Computed values

With r2SCAN shifted to the HSE06 gap, we obtain for NpTl3Cs2O6 [C2/m] a computed onset above band gap of 0.86 eV, an onset of direct absorption at 10 per μm of 4.10 eV, a direct absorption at 589 nm of 0.00 per μm and an efficiency of an ideal solar cell 0.5 μm thick by direct absorption of 2.8 %. With r2SCAN+U shifted to the HSE06 gap, we obtain for SrLa3Mn3CrO12 [R3] a computed onset above band gap of 0.25 eV, an onset of direct absorption at 10 per μm of 1.29 eV, a direct absorption at 589 nm of 34 per μm and an efficiency of an ideal solar cell 0.5 μm thick by direct absorption of 23.9 %. With r2SCAN shifted to the HSE06 gap+SOC, we obtain for BiAl2Sb [I-42d] a computed onset above band gap of 0.16 eV, an onset of direct absorption at 10 per μm of 1.94 eV, a direct absorption at 589 nm of 25 per μm and an efficiency of an ideal solar cell 0.5 μm thick by direct absorption of 24.8 %. With r2SCAN shifted to the HSE06 gap, we obtain for AuNa6F12 [P-1] a computed onset above band gap of 0.02 eV, an onset of direct absorption at 10 per μm of 2.50 eV, a direct absorption at 589 nm of 0.00 per μm and an efficiency of an ideal solar cell 0.5 μm thick by direct absorption of 13.8 %. Calculations on MnPa2S6 [Pnnm] with r2SCAN+rVV10 shifted to the HSE06 gap yield a computed onset above band gap of 0.00 eV, an onset of direct absorption at 10 per μm of 2.08 eV, a direct absorption at 589 nm of 13 per μm and an efficiency of an ideal solar cell 0.5 μm thick by direct absorption of 23.6 %. Calculations on ULa2Tl3S6 [C2/m] with r2SCAN+rVV10 shifted to the HSE06 gap yield a computed onset above band gap of 0.07 eV, an onset of direct absorption at 10 per μm of 1.62 eV, a direct absorption at 589 nm of 12 per μm and an efficiency of an ideal solar cell 0.5 μm thick by direct absorption of 29.4 %. Calculations on Ga3O3N [Pm] with r2SCAN shifted to the HSE06 gap yield a computed onset above band gap of 0.62 eV, an onset of direct absorption at 10 per μm of 4.71 eV, a direct absorption at 589 nm of 0.00 per μm and an efficiency of an ideal solar cell 0.5 μm thick by direct absorption of 3.0 %. Calculations on Rb2HgMnBr6 [C2/m] with r2SCAN+U+rVV10 shifted to the HSE06 gap yield a computed onset above band gap of 1.02 eV, an onset of direct absorption at 10 per μm of 2.91 eV, a direct absorption at 589 nm of 0.21 per μm and an efficiency of an ideal solar cell 0.5 μm thick by direct absorption of 9.5 %. With r2SCAN shifted to the HSE06 gap, we obtain for CuCaO2 [P4/mmm] a computed onset above band gap of 0.86 eV, an onset of direct absorption at 10 per μm of 3.26 eV, a direct absorption at 589 nm of 0.00 per μm and an efficiency of an ideal solar cell 0.5 μm thick by direct absorption of 1.9 %. With r2SCAN+U shifted to the HSE06 gap, we obtain for FeMn2Li3O6 [C2/m] a computed onset above band gap of 0.40 eV, an onset of direct absorption at 10 per μm of 2.89 eV, a direct absorption at 589 nm of 0.063 per μm and an efficiency of an ideal solar cell 0.5 μm thick by direct absorption of 11.1 %. Calculations on RbCuAuCl6 [P1] with r2SCAN+rVV10 shifted to the HSE06 gap yield a computed onset above band gap of 0.03 eV, an onset of direct absorption at 10 per μm of 2.83 eV, a direct absorption at 589 nm of 0.00 per μm and an efficiency of an ideal solar cell 0.5 μm thick by direct absorption of 9.2 %. With r2SCAN+U shifted to the HSE06 gap, we obtain for FeTe6O13 [P-1] a computed onset above band gap of 0.04 eV, an onset of direct absorption at 10 per μm of 4.18 eV, a direct absorption at 589 nm of 0.00 per μm and an efficiency of an ideal solar cell 0.5 μm thick by direct absorption of 4.9 %. With r2SCAN+rVV10 shifted to the HSE06 gap, we obtain for C9H5N [P-1] a computed onset above band gap of 0.15 eV, an onset of direct absorption at 10 per μm of 3.99 eV, a direct absorption at 589 nm of 0.00 per μm and an efficiency of an ideal solar cell 0.5 μm thick by direct absorption of 0.1 %. Calculations on C17H11BrN2 [P-1] with r2SCAN+rVV10 shifted to the HSE06 gap yield a computed onset above band gap of 0.09 eV, an onset of direct absorption at 10 per μm of 2.47 eV, a direct absorption at 589 nm of 0.00 per μm and an efficiency of an ideal solar cell 0.5 μm thick by direct absorption of 13.1 %. With r2SCAN+rVV10 shifted to the HSE06 gap, we obtain for IrCdNa2Cl8 [P2/m] a computed onset above band gap of 0.09 eV, an onset of direct absorption at 10 per μm of 1.88 eV, a direct absorption at 589 nm of 6.3 per μm and an efficiency of an ideal solar cell 0.5 μm thick by direct absorption of 30.0 %. With r2SCAN+rVV10 shifted to the HSE06 gap, we obtain for Os2OF8 [C2/m] a computed onset above band gap of 0.19 eV, an onset of direct absorption at 10 per μm of 3.41 eV, a direct absorption at 589 nm of 0.00 per μm and an efficiency of an ideal solar cell 0.5 μm thick by direct absorption of 2.2 %. With r2SCAN+U shifted to the HSE06 gap, we obtain for AgNiAuF6 [P-31c] a computed onset above band gap of 0.00 eV, an onset of direct absorption at 10 per μm of 1.66 eV, a direct absorption at 589 nm of 53 per μm and an efficiency of an ideal solar cell 0.5 μm thick by direct absorption of 30.2 %. Calculations on Na3NiH5 [Cmcm] with r2SCAN shifted to the HSE06 gap yield a computed onset above band gap of 0.51 eV, an onset of direct absorption at 10 per μm of 2.63 eV, a direct absorption at 589 nm of 0.36 per μm and an efficiency of an ideal solar cell 0.5 μm thick by direct absorption of 14.4 %. With r2SCAN shifted to the HSE06 gap, we obtain for LaSrON [Pmma] a computed onset above band gap of 0.36 eV, an onset of direct absorption at 10 per μm of 2.87 eV, a direct absorption at 589 nm of 0.062 per μm and an efficiency of an ideal solar cell 0.5 μm thick by direct absorption of 12.5 %. Calculations on Fe6OF11 [Cm] with r2SCAN+U shifted to the HSE06 gap yield a computed onset above band gap of 0.14 eV, an onset of direct absorption at 10 per μm of 3.10 eV, a direct absorption at 589 nm of 1.0 per μm and an efficiency of an ideal solar cell 0.5 μm thick by direct absorption of 6.5 %. Calculations on double perovskite IrMgSm2O6 with r2SCAN shifted to the HSE06 gap (remark: 4f levels left out) yield a computed onset above band gap of 0.00 eV, an onset of direct absorption at 10 per μm of 1.54 eV, a direct absorption at 589 nm of 12 per μm and an efficiency of an ideal solar cell 0.5 μm thick by direct absorption of 25.9 %. Calculations on Pd3P2Se6S2 [P-3m1] with r2SCAN+rVV10 shifted to the HSE06 gap yield a computed onset above band gap of 0.22 eV, an onset of direct absorption at 10 per μm of 2.76 eV, a direct absorption at 589 nm of 0.00 per μm and an efficiency of an ideal solar cell 0.5 μm thick by direct absorption of 14.8 %. With r2SCAN+rVV10 shifted to the HSE06 gap, we obtain for C10H6O4 [P21/c] a computed onset above band gap of 0.03 eV, an onset of direct absorption at 10 per μm of 2.54 eV, a direct absorption at 589 nm of 0.00 per μm and an efficiency of an ideal solar cell 0.5 μm thick by direct absorption of 11.6 %. With r2SCAN+U+rVV10 shifted to the HSE06 gap, we obtain for Cr2RbCl6 [P-31m] a computed onset above band gap of 0.01 eV, an onset of direct absorption at 10 per μm of 0.61 eV, a direct absorption at 589 nm of 0.00 per μm and an efficiency of an ideal solar cell 0.5 μm thick by direct absorption of 5.2 %.